| Formula | System | Functional | Result |
|---|---|---|---|
| product complex (PC) for the ligand exchange GaF₃(g) + SiCl(CH₃)₃(g) → GaClF₂(g) + SiF(CH₃)₃(g) | singlet | ωB97X-D3(BJ) | r(Ga–F) of the scissile bond 2.02 Å; Mayer bond index of the Ga-F bond that the reaction cleaves 0.35; r(Si–Cl) of the scissile bond 4.88 Å; Mayer bond index of the Si-Cl bond that the reaction cleaves 0.00; r(Ga–Cl) for the bond made in the reaction 2.12 Å; MBO(Ga–Cl) for the bond formed during the reaction 1.15 |
| vapor-phase conversion of GaF₃ and In(CH₃)₃ into Ga(CH₃)F₂ and In(CH₃)₂F by exchange of ligands | - | ωB97X-D3(BJ) | length of the reacting Ga–F bond in the first reactant 1.73 Å; Mayer bond order in reactant 1 of the Ga–F bond involved in the reaction 1.06; Ga partial charge in the first reactant (Hirshfeld scheme) 0.83 e; length of the reacting In–C bond in the second reactant 2.15 Å; Mayer bond order (MBO) of the reactive In–C bond in the second reactant 1.03; net atomic charge of In in the second reactant from Hirshfeld analysis 0.60 e |